LDA predicts that Cd2NiO3 in P-3m1 (UUDD spin arrangement) has a net moment of 0.0 μB/atom.

LDA predicts that D019 Mn3Ga has a density of states within about 0.2 eV of the Fermi level of 1.405 states/eV per atom, a spin polarisation near the Fermi level of 5.84 % and a largest spin moment on one atom of 2.700 μB. In the lab, it shows an ordered moment of 2.4 μB (D0_19, for Mn).

r2SCAN+rVV10 predicts that Cs4CrGeBr12 in R-3m has a net moment of 0.1 μB/atom.

vdW-DF-cx predicts that Ni4AgPdSn8 in C2/m (-1% biaxial strain in the (001) plane) has a density of states within about 0.4 eV of the Fermi level of 0.364 states/eV per atom.

MACE-MPA-0+D3(BJ) (machine-learned potential) predicts that Cu2ZnSnS4 in I-42m (+2.25% uniaxial strain along [110]) has an energy relative to the unstrained cell of 2.307 meV/atom and a uniaxial stress, positive in tension of 1.669 GPa.

r2SCAN+D3(BJ) gives C12H11Cl3CoN6 in P-1 (1 GPa) (remark: without LO-TO splitting) a top optical phonon of 3409 cm-1.

PBEsol+DMFT gives Mo3Fe in Pm-3n a largest lasting moment of a d shell in the paramagnet of 1.480 μB, a largest instantaneous moment of a d shell of 2.247 μB and a mass enhancement of the quasiparticles of 2.309.

r2SCAN predicts that Y4PdPtN4 in Cmmm (fixed La4PdPtN4 cell) has a mean distance to the nearest neighbour of 2.176 Å and a mean distance from the Y site to its 5 nearest neighbours of 2.563 Å.

HSE06 gives YSi3 in I4/mmm a volume of 18 Å³/atom.

PBEsol gives MgAg2SiSe4 in I-42m a volume of 25 Å³/atom.

r2SCAN gives V4C2InSn in P-6m2 (fixed V4C2SnGe cell) an elastic constant C33 of 354.9 GPa, an elastic constant C44 of 150.4 GPa, a Poisson's ratio (Hill average) of 0.282, a longitudinal speed of sound in a polycrystal of 6.700 km/s, a transverse speed of sound in a polycrystal of 3.689 km/s and an elastic Debye temperature of 526.7 K.

WC predicts that RuPdNi2B2 in Fmm2 (remark: doubtful: the average over energy may be far from the value at the Fermi level itself, and can even change the other way) has a density of states within about 0.2 eV of the Fermi level of 0.522 states/eV per atom.

OFR2 gives HfTa2NbC3 in R3m a density of states within about 0.2 eV of the Fermi level of 0.667 states/eV per atom.

PBEsol predicts that YTa3O9 in Pnma (remark: without LO-TO splitting) has a top optical phonon of 893 cm-1.

HSE06 predicts that InGa4PAs4 in R3m has a lattice constant a of 4.040 Å, a lattice constant c of 49.69 Å, a density of 5.138 g/cm³, a mean distance to the nearest neighbour of 2.447 Å, a shortest distance from Ga to its first shell of neighbours of 2.370 Å and a longest distance from Ga to its first shell of neighbours of 2.470 Å.

r2SCAN gives LaCe2Sn3Bi6 in C2/m (+2% [010] uniaxial strain) a lattice constant a of 11.63 Å, a lattice constant b of 7.237 Å, a lattice constant c of 8.407 Å, a density of 9.548 g/cm³, a mean distance to the nearest neighbour of 3.365 Å and a shortest distance from La to its first shell of neighbours of 3.425 Å.

r2SCAN predicts that Sc3N in R-3c (-1% biaxial strain in the (10-10) plane) has a density of states within about 0.2 eV of the Fermi level of 1.139 states/eV per atom, an energy relative to the unstrained cell of 2.238 meV/atom and a mean in-plane stress, positive in tension of -1.889 GPa.

MACE-MPA-0 (machine-learned potential) predicts that WO3 in P6/mmm (remark: without LO-TO splitting) has a top optical phonon of 814 cm-1.

r2SCAN+SOC gives Sr2PtAuAl12 in I4/mmm a volume of 20 Å³/atom.

HSE12 gives Co2Al3 in P-3m1 a calculated band gap of 0.0 eV.

PBEsol+DMFT gives ZrMoSi2C4 in P3m1 (P3m1 ordering, 20% unlike pairs) a calculated band gap of 0.0 eV.

mBJ gives Al4SnSiSe2 in I-4 a hole mass (harmonic mean over directions) of 0.538 m_e.

PBEsol gives Mn3Fe7Co2Pd2 in P4mm (fixed Mn3Fe7Pt2Pd2 cell) (remark: doubtful: the cells may be in different spin or electronic states, so their differences needn't come from the stated change) a largest spin moment on one atom of 2.987 μB.

SevenNet-l3i5 (machine-learned potential) predicts that Sc2Sn2O7 in Fd-3m (remark: without LO-TO splitting) has a top optical phonon of 739 cm-1.